1. InIrBr6 (C2): r2SCAN+rVV10 shifted to the HSE06 gap refractive index n (λ → ∞) 2.16, electronic dielectric constant 4.67, n at 589 nm 2.26, long-wavelength Δn 0.093, birefringence at 589 nm 0.120, Abbe number (νd) 15
2. C18H6F10 (P-1): r2SCAN+rVV10 shifted to the HSE06 gap refractive index n (λ → ∞) 2.08, electronic dielectric constant 4.32, n at 589 nm 2.79, long-wavelength Δn 1.323, birefringence at 589 nm 2.745, direct absorption onset at α = 1 μm⁻¹ 2.34 eV
3. K2LiReO4 (I-4): r2SCAN shifted to the HSE06 gap refractive index n (λ → ∞) 1.89, electronic dielectric constant 3.56, n at 589 nm 1.95, long-wavelength Δn 0.091, birefringence at 589 nm 0.091, Abbe number (νd) 15
4. Na3Sc2SbSe6 (C2/m): r2SCAN shifted to the HSE06 gap refractive index n (λ → ∞) 2.71, electronic dielectric constant 7.35, n at 589 nm 3.05, long-wavelength Δn 0.305, birefringence at 589 nm 0.506, direct absorption onset at α = 1 μm⁻¹ 2.73 eV
5. NaHg2OsO4 (I-4m2): r2SCAN+rVV10 shifted to the HSE06 gap refractive index n (λ → ∞) 2.05, electronic dielectric constant 4.20, n at 589 nm 2.16, long-wavelength Δn 0.141, birefringence at 589 nm 0.224, direct absorption onset at α = 1 μm⁻¹ 1.49 eV
6. C22H26O4 (P-1): r2SCAN+rVV10 shifted to the HSE06 gap refractive index n (λ → ∞) 1.78, electronic dielectric constant 3.17, n at 589 nm 1.86, long-wavelength Δn 0.509, birefringence at 589 nm 0.658, direct absorption onset at α = 1 μm⁻¹ 3.60 eV
7. KSb4O6I (P6/mmm): r2SCAN shifted to the HSE06 gap refractive index n (λ → ∞) 2.03, electronic dielectric constant 4.10, n at 589 nm 2.11, long-wavelength Δn 0.169, birefringence at 589 nm 0.206, Abbe number (νd) 15
8. Ba6SnNb4O18 (R-3m): r2SCAN shifted to the HSE06 gap refractive index n (λ → ∞) 2.09, electronic dielectric constant 4.38, n at 589 nm 2.14, long-wavelength Δn 0.082, birefringence at 589 nm 0.090, Abbe number (νd) 31